Simulation summary

| crystal | symmetry | system | functional | theoretical bandgap [eV] |
|---|---|---|---|---|
| Ge2H12B2N2 | P21/c | at 2 GPa | DFT-HSE06 | 4.61 |
| Ag4Ni7 | C2/m, #12 | keeping the Pt7Ag4 lattice | DFT-r2SCAN | 0.00 |